First-principles data

At the harmonic transition-state theory on r2SCAN+rVV10//rev-vdW-DF2 level, the reaction Al(C2H5)3* → Al(C2H5)2* + C2H5* on Al/Ni-terminated NiAl(110) precovered with 4.3 CO per nm² (lateral cell area: 0.94 nm²) (remark: the same calculation in rev-vdW-DF2 missed its lab check on clean surfaces' barriers; it may split as it lands; may be too fast, as any rise to the separated fragments isn't counted) shows a log10 of the forward rate constant in s⁻¹ at 200 °C of 12.1, a log10 of the forward rate constant in s⁻¹ at 300 °C of 12.3 and a log10 of the forward rate constant in s⁻¹ at 400 °C of 12.6. At the harmonic transition-state theory on rev-vdW-DF2 level, the reaction SiH3F* → SiH3* + F* on Mo(321) (remark: this method missed its lab check on barriers; it probably has a faster way to split; only an estimate, as no saddle converged) shows a log10 of the forward rate constant in s⁻¹ at 200 °C of 5.7, a log10 of the forward rate constant in s⁻¹ at 300 °C of 6.9, a log10 of the forward rate constant in s⁻¹ at 400 °C of 7.8, a log₁₀(k_−1/s⁻¹), reverse step, per site with θ = 1 for each reacting adsorbate, T = 300 °C of -1.6 and a reactive sticking coefficient at 300 °C (log10) of 0.0. According to harmonic transition-state theory on optB88-vdW//rev-vdW-DF2, scission of SiFI3* into SiI3* and F* on the (011) face of PtSi terminated by Si (axes b < a < c) (remark: the same calculation in rev-vdW-DF2 missed its lab check on barriers; a pose with a barely broken bond is lower; the path may rise further; only an estimate, as no saddle converged; further bonds break past the saddle) has a log10 of the forward rate constant in s⁻¹ at 200 °C of 10.8, a log10 of the forward rate constant in s⁻¹ at 300 °C of 11.2, a log10 of the forward rate constant in s⁻¹ at 400 °C of 11.4 and a log₁₀(k_−1/s⁻¹), reverse step, per site with θ = 1 for each reacting adsorbate, T = 300 °C of -1.5. According to harmonic transition-state theory on rev-vdW-DF2, the surface dissociation step CH3O* + * → CH3* + O* on Co/Si-terminated CoSi(100) (remark: this method missed its lab check on barriers) has a log10 of the forward rate constant in s⁻¹ at 200 °C of -1.8, a log10 of the forward rate constant in s⁻¹ at 300 °C of 0.8, a log10 of the forward rate constant in s⁻¹ at 400 °C of 2.7 and a log₁₀(k_−1/s⁻¹), reverse step, per site with θ = 1 for each reacting adsorbate, T = 300 °C of -3.0. According to harmonic transition-state theory on rev-vdW-DF2, O2(ads) → 2 O(ads) on Ir(211) (remark: this method missed its lab check on barriers; it probably has a faster way to split) has a log10 of the forward rate constant in s⁻¹ at 200 °C of 13.0, a log10 of the forward rate constant in s⁻¹ at 300 °C of 13.0, a log10 of the forward rate constant in s⁻¹ at 400 °C of 13.0, a log₁₀(k_−1/s⁻¹), reverse step, per site with θ = 1 for each reacting adsorbate, T = 300 °C of -10.4 and a reactive sticking coefficient at 300 °C (log10) of 0.0. According to harmonic transition-state theory on r2SCAN+rVV10//rev-vdW-DF2, surface decomposition of SiCl3CH2CHCH2* to SiCl2CH2CHCH2* + Cl* on the Si termination of NiSi2(111) (remark: the same calculation in rev-vdW-DF2 missed its lab check on barriers) has a log10 of the forward rate constant in s⁻¹ at 200 °C of 1.0, a log10 of the forward rate constant in s⁻¹ at 300 °C of 3.0, a log10 of the forward rate constant in s⁻¹ at 400 °C of 4.4, a log₁₀(k_−1/s⁻¹), reverse step, per site with θ = 1 for each reacting adsorbate, T = 300 °C of -5.2 and a reactive sticking coefficient at 300 °C (log10) of -5.2. At the harmonic transition-state theory on RPBE//rev-vdW-DF2 level, the reaction SiH2Br* → SiH2* + Br* on Si-terminated ZrSi2(021) (axes c < a < b) shows a log10 of the forward rate constant in s⁻¹ at 200 °C of 6.4, a log10 of the forward rate constant in s⁻¹ at 300 °C of 7.5, a log10 of the forward rate constant in s⁻¹ at 400 °C of 8.3 and a log₁₀(k_−1/s⁻¹), reverse step, per site with θ = 1 for each reacting adsorbate, T = 300 °C of 3.2. According to harmonic transition-state theory on rev-vdW-DF2, the surface reaction SiClCH3* → SiCH3* + Cl* on the Ni-terminated δ-Ni2Si(100) surface (axes b < a < c) (remark: this method missed its lab check on barriers) has a log10 of the forward rate constant in s⁻¹ at 200 °C of 12.2, a log10 of the forward rate constant in s⁻¹ at 300 °C of 12.3, a log10 of the forward rate constant in s⁻¹ at 400 °C of 12.3 and a log₁₀(k_−1/s⁻¹), reverse step, per site with θ = 1 for each reacting adsorbate, T = 300 °C of 10.8.